DFT results

PBEsol run on RuCuAl4, (100) film, about 12 Å thick, with In for the outermost Al finished: average nearest-neighbour interatomic distance = 2.524 angstrom, thickness d from the bottommost to the topmost atom = 11.25 angstrom, distance from a substituted site to the nearest host atom in the film = 2.661 angstrom
r2SCAN run on rhombohedral FeNi₆(101̄1) (R3̄), 4.1-Å-thick slab finished: average nearest-neighbour interatomic distance = 2.350 angstrom, separation of the film's two opposite outermost atomic planes = 3.240 angstrom, minimum atomic pair distance r_min = 2.329 angstrom
PBEsol run on tetragonal MnAuAg(100) (I4mm), 5.0-Å-thick slab finished: average nearest-neighbour interatomic distance = 2.699 angstrom, separation of the film's two opposite outermost atomic planes = 3.333 angstrom, minimum atomic pair distance r_min = 2.677 angstrom
PBEsol run on tetragonal Ti₄MnIr(110) (P4/mmm), 8.5-Å-thick slab finished: average nearest-neighbour interatomic distance = 2.492 angstrom, separation of the film's two opposite outermost atomic planes = 6.540 angstrom, minimum atomic pair distance r_min = 2.411 angstrom
r2SCAN run on rhombohedral FrRhF₆(112̄0) (R3̄), 12.0-Å-thick slab finished: average nearest-neighbour interatomic distance = 2.026 angstrom, separation of the film's two opposite outermost atomic planes = 10.85 angstrom, minimum atomic pair distance r_min = 1.849 angstrom
PBEsol run on orthorhombic InBi(010) (Pmmn), 16.9-Å-thick slab finished: average nearest-neighbour interatomic distance = 3.152 angstrom, separation of the film's two opposite outermost atomic planes = 14.54 angstrom, minimum atomic pair distance r_min = 3.143 angstrom
HSE06 run on trigonal Sn₂NiF₆(101̄0) (P3̄), 15.2-Å-thick slab finished: average nearest-neighbour interatomic distance = 2.040 angstrom, separation of the film's two opposite outermost atomic planes = 13.43 angstrom, minimum atomic pair distance r_min = 1.924 angstrom
r2SCAN run on Co3Pt4Ni (I4/mmm), (100) surface, 3.8 Å film finished: average nearest-neighbour interatomic distance = 2.559 angstrom, separation of the film's two opposite outermost atomic planes = 1.918 angstrom, minimum atomic pair distance r_min = 2.547 angstrom
r2SCAN run on tetragonal Ti₃FeIr₂(101) (P4/mmm), 5.6-Å-thick slab finished: average nearest-neighbour interatomic distance = 2.442 angstrom, separation of the film's two opposite outermost atomic planes = 4.648 angstrom, minimum atomic pair distance r_min = 2.269 angstrom
r2SCAN run on orthorhombic Cu₂InSn(001) (Pmmn), 7.1-Å-thick slab finished: average nearest-neighbour interatomic distance = 2.554 angstrom, separation of the film's two opposite outermost atomic planes = 5.410 angstrom, minimum atomic pair distance r_min = 2.493 angstrom
HSE06 run on monoclinic Cs₂Li₃Br₅(010) (C2/m), 4.3-Å-thick slab finished: average nearest-neighbour interatomic distance = 2.670 angstrom, separation of the film's two opposite outermost atomic planes = 4.383 angstrom, minimum atomic pair distance r_min = 2.421 angstrom
HSE06 run on BaSrTe2 (R-3m), (10-10) surface, 8.3 Å film finished: average nearest-neighbour interatomic distance = 3.224 angstrom, separation of the film's two opposite outermost atomic planes = 7.990 angstrom, minimum atomic pair distance r_min = 3.052 angstrom
PBEsol run on rhombohedral CoCu₂Al(112̄0) (R3m), 3.9-Å-thick slab finished: average nearest-neighbour interatomic distance = 2.392 angstrom, separation of the film's two opposite outermost atomic planes = 2.965 angstrom, minimum atomic pair distance r_min = 2.194 angstrom
r2SCAN run on tetragonal YPt₅Al₂(100) (I4/mmm), 10.2-Å-thick slab finished: average nearest-neighbour interatomic distance = 2.606 angstrom, separation of the film's two opposite outermost atomic planes = 8.566 angstrom, minimum atomic pair distance r_min = 2.474 angstrom
r2SCAN run on triclinic Ti₂TaNb₃(001) (P1̄), 13.8-Å-thick slab finished: average nearest-neighbour interatomic distance = 2.747 angstrom, separation of the film's two opposite outermost atomic planes = 11.51 angstrom, minimum atomic pair distance r_min = 2.712 angstrom
PBEsol run on Sc2Au2Zn3, (100) film, about 9 Å thick (on the ordered crystal's own axes), with Ag for the outermost Au finished: average nearest-neighbour interatomic distance = 2.573 angstrom, thickness d from the bottommost to the topmost atom = 6.859 angstrom, distance from a substituted site to the nearest host atom in the film = 2.569 angstrom
r2SCAN run on hexagonal La₃ZnAl₃Si₂(101̄0) (P6̄2m), 12.5-Å-thick slab finished: average nearest-neighbour interatomic distance = 2.785 angstrom, separation of the film's two opposite outermost atomic planes = 11.44 angstrom, minimum atomic pair distance r_min = 2.569 angstrom
r2SCAN run on hexagonal TiIrGe(112̄0) (P6̄m2), 4.2-Å-thick slab finished: average nearest-neighbour interatomic distance = 2.529 angstrom, separation of the film's two opposite outermost atomic planes = 2.791 angstrom, minimum atomic pair distance r_min = 2.499 angstrom
r2SCAN run on Ti13Ni2 (P-1), (110) surface, 8.3 Å film finished: average nearest-neighbour interatomic distance = 2.522 angstrom, separation of the film's two opposite outermost atomic planes = 7.546 angstrom, minimum atomic pair distance r_min = 2.345 angstrom
PBEsol run on tetragonal VCr₂Mn(100) (I4/mmm), 6.0-Å-thick slab (remark: doubtful) finished: average nearest-neighbour interatomic distance = 2.396 angstrom, separation of the film's two opposite outermost atomic planes = 4.037 angstrom, minimum atomic pair distance r_min = 2.336 angstrom
r2SCAN run on tetragonal Ba₄As₂O(100) (I4mm), 10.1-Å-thick slab finished: average nearest-neighbour interatomic distance = 2.857 angstrom, separation of the film's two opposite outermost atomic planes = 9.038 angstrom, minimum atomic pair distance r_min = 2.591 angstrom
r2SCAN run on cubic Cu₂P(111) (Fm3̄m), 6.2-Å-thick slab finished: average nearest-neighbour interatomic distance = 2.284 angstrom, separation of the film's two opposite outermost atomic planes = 3.909 angstrom, minimum atomic pair distance r_min = 2.236 angstrom
PBEsol run on L21 GdPd₂In(110), 9.5-Å-thick slab finished: average nearest-neighbour interatomic distance = 2.788 angstrom, separation of the film's two opposite outermost atomic planes = 7.574 angstrom, minimum atomic pair distance r_min = 2.769 angstrom
r2SCAN run on KRuO3 (R-3m), (10-11) surface, 8.9 Å film finished: average nearest-neighbour interatomic distance = 2.053 angstrom, separation of the film's two opposite outermost atomic planes = 8.877 angstrom, minimum atomic pair distance r_min = 1.732 angstrom
r2SCAN run on hexagonal La₃RhNi₂Sn₃(101̄0) (P6̄2m), 6.4-Å-thick slab finished: average nearest-neighbour interatomic distance = 2.746 angstrom, separation of the film's two opposite outermost atomic planes = 5.086 angstrom, minimum atomic pair distance r_min = 2.597 angstrom
r2SCAN run on tetragonal SrNi₂P₂(100) (I4/mmm), 3.9-Å-thick slab finished: average nearest-neighbour interatomic distance = 2.301 angstrom, separation of the film's two opposite outermost atomic planes = 2.847 angstrom, minimum atomic pair distance r_min = 2.141 angstrom
r2SCAN run on Ti5V7 (P-3m1), (10-10) surface, 12.9 Å film finished: average nearest-neighbour interatomic distance = 2.487 angstrom, separation of the film's two opposite outermost atomic planes = 11.22 angstrom, minimum atomic pair distance r_min = 1.951 angstrom
HSE06 run on tetragonal SrNbNO₂(100) (I4cm), 5.5-Å-thick slab finished: average nearest-neighbour interatomic distance = 1.990 angstrom, separation of the film's two opposite outermost atomic planes = 4.648 angstrom, minimum atomic pair distance r_min = 1.821 angstrom
r2SCAN run on cubic CaYIr(110) (F4̄3m), 16.6-Å-thick slab finished: average nearest-neighbour interatomic distance = 2.846 angstrom, separation of the film's two opposite outermost atomic planes = 14.96 angstrom, minimum atomic pair distance r_min = 2.665 angstrom
HSE06 run on alpha-ThCl₄(100), 9.7-Å-thick slab finished: average nearest-neighbour interatomic distance = 2.708 angstrom, separation of the film's two opposite outermost atomic planes = 10.58 angstrom, minimum atomic pair distance r_min = 2.540 angstrom
r2SCAN run on tetragonal MgSc₂Au₂(100) (P4/mbm), 19.1-Å-thick slab finished: average nearest-neighbour interatomic distance = 2.802 angstrom, separation of the film's two opposite outermost atomic planes = 17.57 angstrom, minimum atomic pair distance r_min = 2.741 angstrom
HSE06 run on rhombohedral CaAgF₃(112̄0) (R3c), 5.9-Å-thick slab finished: average nearest-neighbour interatomic distance = 2.221 angstrom, separation of the film's two opposite outermost atomic planes = 5.165 angstrom, minimum atomic pair distance r_min = 2.162 angstrom